With MACE-MPA-0 (machine-learned potential), we obtain for MoRhAl2 (space group P4/mmm) a bulk modulus of 155 GPa.